Simulation summary

We ran a learned potential, on slabs that it relaxed and DFT didn't on Ti2GeC MAX phase and found that its mean surface energy γ of the equilibrium morphology (slabs relaxed by ML force field, not by DFT) is 2.44 J/m², its surface area share of the dominant form in the equilibrium morphology (slabs relaxed by ML potential, not DFT) is 44.8 %, its flatness of the Wulff polyhedron based on surface slabs relaxed only with a machine-learned force field is 1, its Wulff shape elongation (MLIP-relaxed slabs, no DFT relaxation) is 1.27 and its Wulff shape sphericity (MLIP-relaxed slabs, no DFT relaxation) is 0.94.

We ran a learned potential, on slabs that it relaxed and DFT didn't on Gd3YO6 (R-3) and found that its mean surface energy γ of the equilibrium morphology (slabs relaxed by ML force field, not by DFT) is 1.41 J/m², its surface area share of the dominant form in the equilibrium morphology (slabs relaxed by ML potential, not DFT) is 21 %, its flatness of the Wulff polyhedron based on surface slabs relaxed only with a machine-learned force field is 1.04, its Wulff shape elongation (MLIP-relaxed slabs, no DFT relaxation) is 1 and its Wulff shape sphericity (MLIP-relaxed slabs, no DFT relaxation) is 0.949.

When LaCu5Si3 (Cmcm) is calculated with a learned potential, on slabs that it relaxed and DFT didn't, the mean surface energy γ of the equilibrium morphology (slabs relaxed by ML force field, not by DFT) is 1.603 J/m², the surface area share of the dominant form in the equilibrium morphology (slabs relaxed by ML potential, not DFT) is 21 %, the flatness of the Wulff polyhedron based on surface slabs relaxed only with a machine-learned force field is 1.03, the Wulff shape elongation (MLIP-relaxed slabs, no DFT relaxation) is 1 and the Wulff shape sphericity (MLIP-relaxed slabs, no DFT relaxation) is 0.98.

We ran a learned potential, on slabs that it relaxed and DFT didn't on Zr3O (P6322) and found that its mean surface energy γ of the equilibrium morphology (slabs relaxed by ML force field, not by DFT) is 2.09 J/m², its surface area share of the dominant form in the equilibrium morphology (slabs relaxed by ML potential, not DFT) is 55.8 %, its flatness of the Wulff polyhedron based on surface slabs relaxed only with a machine-learned force field is 1, its Wulff shape elongation (MLIP-relaxed slabs, no DFT relaxation) is 1.05 and its Wulff shape sphericity (MLIP-relaxed slabs, no DFT relaxation) is 0.96.

We ran a learned potential, on slabs that it relaxed and DFT didn't on BaCu2Sb2 (P4/nmm) (face: (0 0 1)) and found that its mean surface energy γ of the equilibrium morphology (slabs relaxed by ML force field, not by DFT) is 0.81 J/m², its surface area share of the dominant form in the equilibrium morphology (slabs relaxed by ML potential, not DFT) is 48 %, its flatness of the Wulff polyhedron based on surface slabs relaxed only with a machine-learned force field is 1, its Wulff shape elongation (MLIP-relaxed slabs, no DFT relaxation) is 1.04, its Wulff shape sphericity (MLIP-relaxed slabs, no DFT relaxation) is 0.95 and its relative area of the {001} form in the equilibrium morphology (slabs optimised with a machine-learning force field, not by DFT) is 3.9 %.

We ran a learned potential, on slabs that it relaxed and DFT didn't on Hf3Pd2PtGa3 (P-6) and found that its mean surface energy γ of the equilibrium morphology (slabs relaxed by ML force field, not by DFT) is 2.09 J/m², its surface area share of the dominant form in the equilibrium morphology (slabs relaxed by ML potential, not DFT) is 49 %, its flatness of the Wulff polyhedron based on surface slabs relaxed only with a machine-learned force field is 1.04, its Wulff shape elongation (MLIP-relaxed slabs, no DFT relaxation) is 1 and its Wulff shape sphericity (MLIP-relaxed slabs, no DFT relaxation) is 0.96.

When Ni3Pt2Sn4 (P3m1) is calculated with a learned potential, on slabs that it relaxed and DFT didn't, the mean surface energy γ of the equilibrium morphology (slabs relaxed by ML force field, not by DFT) is 1.557 J/m², the surface area share of the dominant form in the equilibrium morphology (slabs relaxed by ML potential, not DFT) is 18 %, the flatness of the Wulff polyhedron based on surface slabs relaxed only with a machine-learned force field is 1, the Wulff shape elongation (MLIP-relaxed slabs, no DFT relaxation) is 1.12 and the Wulff shape sphericity (MLIP-relaxed slabs, no DFT relaxation) is 0.98.

When Sr2TaO4 (I4/mmm) is calculated with a learned potential, on slabs that it relaxed and DFT didn't, the mean surface energy γ of the equilibrium morphology (slabs relaxed by ML force field, not by DFT) is 0.81 J/m², the surface area share of the dominant form in the equilibrium morphology (slabs relaxed by ML potential, not DFT) is 54 %, the flatness of the Wulff polyhedron based on surface slabs relaxed only with a machine-learned force field is 1, the Wulff shape elongation (MLIP-relaxed slabs, no DFT relaxation) is 1.06 and the Wulff shape sphericity (MLIP-relaxed slabs, no DFT relaxation) is 0.93.

When Y2Mo3Ge4 (Pnma) is calculated with a learned potential, on slabs that it relaxed and DFT didn't, the mean surface energy γ of the equilibrium morphology (slabs relaxed by ML force field, not by DFT) is 1.92 J/m², the surface area share of the dominant form in the equilibrium morphology (slabs relaxed by ML potential, not DFT) is 18 %, the flatness of the Wulff polyhedron based on surface slabs relaxed only with a machine-learned force field is 1.027, the Wulff shape elongation (MLIP-relaxed slabs, no DFT relaxation) is 1.04 and the Wulff shape sphericity (MLIP-relaxed slabs, no DFT relaxation) is 0.96.

We ran a learned potential, on slabs that it relaxed and DFT didn't on Mg2ScO3 (Immm) and found that its mean surface energy γ of the equilibrium morphology (slabs relaxed by ML force field, not by DFT) is 0.35 J/m², its surface area share of the dominant form in the equilibrium morphology (slabs relaxed by ML potential, not DFT) is 47 %, its flatness of the Wulff polyhedron based on surface slabs relaxed only with a machine-learned force field is 1.17, its Wulff shape elongation (MLIP-relaxed slabs, no DFT relaxation) is 1.17 and its Wulff shape sphericity (MLIP-relaxed slabs, no DFT relaxation) is 0.90.

We ran a learned potential, on slabs that it relaxed and DFT didn't on Li9Nb14S28 (P-1) and found that its mean surface energy γ of the equilibrium morphology (slabs relaxed by ML force field, not by DFT) is 0.95 J/m², its surface area share of the dominant form in the equilibrium morphology (slabs relaxed by ML potential, not DFT) is 45 %, its flatness of the Wulff polyhedron based on surface slabs relaxed only with a machine-learned force field is 2.467, its Wulff shape elongation (MLIP-relaxed slabs, no DFT relaxation) is 1.04 and its Wulff shape sphericity (MLIP-relaxed slabs, no DFT relaxation) is 0.82.

When Ag3Hg2In3Te8 (P-4) is calculated with a learned potential, on slabs that it relaxed and DFT didn't, the mean surface energy γ of the equilibrium morphology (slabs relaxed by ML force field, not by DFT) is 0.34 J/m², the surface area share of the dominant form in the equilibrium morphology (slabs relaxed by ML potential, not DFT) is 42 %, the flatness of the Wulff polyhedron based on surface slabs relaxed only with a machine-learned force field is 1.474, the Wulff shape elongation (MLIP-relaxed slabs, no DFT relaxation) is 1 and the Wulff shape sphericity (MLIP-relaxed slabs, no DFT relaxation) is 0.86.

When SbSi4Te5 (Immm) is calculated with a learned potential, on slabs that it relaxed and DFT didn't, the mean surface energy γ of the equilibrium morphology (slabs relaxed by ML force field, not by DFT) is 0.31 J/m², the surface area share of the dominant form in the equilibrium morphology (slabs relaxed by ML potential, not DFT) is 36 %, the flatness of the Wulff polyhedron based on surface slabs relaxed only with a machine-learned force field is 1.238, the Wulff shape elongation (MLIP-relaxed slabs, no DFT relaxation) is 1.01 and the Wulff shape sphericity (MLIP-relaxed slabs, no DFT relaxation) is 0.95.

When CrNi5 (C2/m) (face: (3 1 0)) is calculated with a learned potential, on slabs that it relaxed and DFT didn't, the mean surface energy γ of the equilibrium morphology (slabs relaxed by ML force field, not by DFT) is 2.64 J/m², the surface area share of the dominant form in the equilibrium morphology (slabs relaxed by ML potential, not DFT) is 27 %, the flatness of the Wulff polyhedron based on surface slabs relaxed only with a machine-learned force field is 1, the Wulff shape elongation (MLIP-relaxed slabs, no DFT relaxation) is 1.01, the Wulff shape sphericity (MLIP-relaxed slabs, no DFT relaxation) is 0.95 and the relative area of the {310} form in the equilibrium morphology (slabs optimised with a machine-learning force field, not by DFT) is 26 %.

When Cu2ZnSiS4 (Pmn21) is calculated with a learned potential, on slabs that it relaxed and DFT didn't, the mean surface energy γ of the equilibrium morphology (slabs relaxed by ML force field, not by DFT) is 0.52 J/m², the surface area share of the dominant form in the equilibrium morphology (slabs relaxed by ML potential, not DFT) is 47 %, the flatness of the Wulff polyhedron based on surface slabs relaxed only with a machine-learned force field is 1.44, the Wulff shape elongation (MLIP-relaxed slabs, no DFT relaxation) is 1.61 and the Wulff shape sphericity (MLIP-relaxed slabs, no DFT relaxation) is 0.84.

We ran a learned potential, on slabs that it relaxed and DFT didn't on PdTe (P42/m) (face: (0 0 1)) and found that its mean surface energy γ of the equilibrium morphology (slabs relaxed by ML force field, not by DFT) is 0.76 J/m², its surface area share of the dominant form in the equilibrium morphology (slabs relaxed by ML potential, not DFT) is 28 %, its flatness of the Wulff polyhedron based on surface slabs relaxed only with a machine-learned force field is 1.01, its Wulff shape elongation (MLIP-relaxed slabs, no DFT relaxation) is 1, its Wulff shape sphericity (MLIP-relaxed slabs, no DFT relaxation) is 0.97 and its relative area of the {001} form in the equilibrium morphology (slabs optimised with a machine-learning force field, not by DFT) is 9 %.

We ran a learned potential, on slabs that it relaxed and DFT didn't on ScGeSi (Cmcm) and found that its mean surface energy γ of the equilibrium morphology (slabs relaxed by ML force field, not by DFT) is 1.35 J/m², its surface area share of the dominant form in the equilibrium morphology (slabs relaxed by ML potential, not DFT) is 29 %, its flatness of the Wulff polyhedron based on surface slabs relaxed only with a machine-learned force field is 1.078, its Wulff shape elongation (MLIP-relaxed slabs, no DFT relaxation) is 1.02 and its Wulff shape sphericity (MLIP-relaxed slabs, no DFT relaxation) is 0.96.

When Cr2Te4O11 (P21/c) is calculated with a learned potential, on slabs that it relaxed and DFT didn't, the mean surface energy γ of the equilibrium morphology (slabs relaxed by ML force field, not by DFT) is 0.92 J/m², the surface area share of the dominant form in the equilibrium morphology (slabs relaxed by ML potential, not DFT) is 34 %, the flatness of the Wulff polyhedron based on surface slabs relaxed only with a machine-learned force field is 1.09, the Wulff shape elongation (MLIP-relaxed slabs, no DFT relaxation) is 1.07 and the Wulff shape sphericity (MLIP-relaxed slabs, no DFT relaxation) is 0.94.

We ran a learned potential, on slabs that it relaxed and DFT didn't on RuNbO4 (I41md) and found that its mean surface energy γ of the equilibrium morphology (slabs relaxed by ML force field, not by DFT) is 1.506 J/m², its surface area share of the dominant form in the equilibrium morphology (slabs relaxed by ML potential, not DFT) is 52 %, its flatness of the Wulff polyhedron based on surface slabs relaxed only with a machine-learned force field is 1, its Wulff shape elongation (MLIP-relaxed slabs, no DFT relaxation) is 1.28 and its Wulff shape sphericity (MLIP-relaxed slabs, no DFT relaxation) is 0.90.

When TiGeTe4 (Cmc21) is calculated with a learned potential, on slabs that it relaxed and DFT didn't, the mean surface energy γ of the equilibrium morphology (slabs relaxed by ML force field, not by DFT) is 0.37 J/m², the surface area share of the dominant form in the equilibrium morphology (slabs relaxed by ML potential, not DFT) is 39 %, the flatness of the Wulff polyhedron based on surface slabs relaxed only with a machine-learned force field is 2.15, the Wulff shape elongation (MLIP-relaxed slabs, no DFT relaxation) is 1.49 and the Wulff shape sphericity (MLIP-relaxed slabs, no DFT relaxation) is 0.80.

When Ni3AlO6 (P21/m) is calculated with a learned potential, on slabs that it relaxed and DFT didn't, the mean surface energy γ of the equilibrium morphology (slabs relaxed by ML force field, not by DFT) is 1.167 J/m², the surface area share of the dominant form in the equilibrium morphology (slabs relaxed by ML potential, not DFT) is 48 %, the flatness of the Wulff polyhedron based on surface slabs relaxed only with a machine-learned force field is 1.1, the Wulff shape elongation (MLIP-relaxed slabs, no DFT relaxation) is 1.09 and the Wulff shape sphericity (MLIP-relaxed slabs, no DFT relaxation) is 0.88.

When Sr2CuSn6 (Amm2) is calculated with a learned potential, on slabs that it relaxed and DFT didn't, the mean surface energy γ of the equilibrium morphology (slabs relaxed by ML force field, not by DFT) is 0.70 J/m², the surface area share of the dominant form in the equilibrium morphology (slabs relaxed by ML potential, not DFT) is 26 %, the flatness of the Wulff polyhedron based on surface slabs relaxed only with a machine-learned force field is 1.016, the Wulff shape elongation (MLIP-relaxed slabs, no DFT relaxation) is 1.08 and the Wulff shape sphericity (MLIP-relaxed slabs, no DFT relaxation) is 0.94.

We ran a learned potential, on slabs that it relaxed and DFT didn't on BaY2NiO5 (Immm) and found that its mean surface energy γ of the equilibrium morphology (slabs relaxed by ML force field, not by DFT) is 1.20 J/m², its surface area share of the dominant form in the equilibrium morphology (slabs relaxed by ML potential, not DFT) is 38 %, its flatness of the Wulff polyhedron based on surface slabs relaxed only with a machine-learned force field is 1.12, its Wulff shape elongation (MLIP-relaxed slabs, no DFT relaxation) is 1.02 and its Wulff shape sphericity (MLIP-relaxed slabs, no DFT relaxation) is 0.92.

We ran a learned potential, on slabs that it relaxed and DFT didn't on LiInSi2O6 (C2/c) (face: (1 1 -1)) and found that its mean surface energy γ of the equilibrium morphology (slabs relaxed by ML force field, not by DFT) is 1.229 J/m², its surface area share of the dominant form in the equilibrium morphology (slabs relaxed by ML potential, not DFT) is 57 %, its flatness of the Wulff polyhedron based on surface slabs relaxed only with a machine-learned force field is 1.01, its Wulff shape elongation (MLIP-relaxed slabs, no DFT relaxation) is 1.3, its Wulff shape sphericity (MLIP-relaxed slabs, no DFT relaxation) is 0.88 and its A_{11−1}/A_total in the Wulff construction (slabs relaxed by MLIP, not by DFT) is 20 %.